First-principles data

1. potassium lead oxide (K<sub>4</sub>PbO<sub>4</sub>) [P-1, No. 2]: r²SCAN density 3.79 g/cm³, energy above competing phases -62 meV/atom, cohesive energy 3.36 eV/atom
2. sodium gold hydride (NaAuH<sub>2</sub>) [R-3m, No. 166]: r²SCAN density 6.38 g/cm³, energy above competing phases -18 meV/atom, cohesive energy 2.53 eV/atom
3. PaO2Cl [P63/mmc]: r2SCAN+rVV10 density 7.35 g/cm³, cohesive energy 6.83 eV/atom
4. Sr2CrOsO6 [R32]: r2SCAN+U density 7.12 g/cm³, energy above competing phases 21 meV/atom
5. NaAg(CO3)2 [I4/m]: r²SCAN density 3.15 g/cm³, cohesive energy 4.78 eV/atom
6. rhombohedral Bi [R-3m, No. 166]: r2SCAN+rVV10 density 9.77 g/cm³, energy above competing phases 0 meV/atom, cohesive energy 2.55 eV/atom, states at Fermi level 0.07 per eV per atom; vs measured: density 9.7 g/cm³ (solid at the melting point), cohesive energy 2.15 eV per atom (0 K)
7. TlAgCdSe2 [P21/m]: r2SCAN+rVV10 density 7.32 g/cm³, energy above competing phases 31 meV/atom, cohesive energy 2.89 eV/atom
8. LaLuO3 [Pnma]: r²SCAN density 8.21 g/cm³, energy above competing phases -12 meV/atom, cohesive energy 7.14 eV/atom